compound & case & functional & remark & 0/-1 trap level above the valence band edge of amorphous Si3N4 [eV] \\
\hline
near-interface V_N in a SiO2/Si3N4 stack & z = 3.6 Å into a-Si3N4 (z = 0 at interface 2), bonding neighbors: 3 Si & DFT-r2SCAN & one site in one model; the same calculation in HSE06 missed its lab check & 2.31 \\